Computed values

Calculations on rhombohedral InCuSiGeO₆ (space group No. 146) with r²SCAN+rVV10 yield a ΔHf of -1.78 eV per atom.
With HSE06, we obtain for monoclinic Nb₂HfSrO₈ (space group No. 12) a crystal density of 4.727 g/cc, a mean nearest-neighbour (NN) spacing of 1.902 angstrom, a lattice parameter along the a axis of 9.221 angstrom, a b lattice parameter of 6.026 angstrom, a cell parameter along the c axis of 7.333 angstrom and an interaxial angle β in the conventional cell of 91.09 degrees.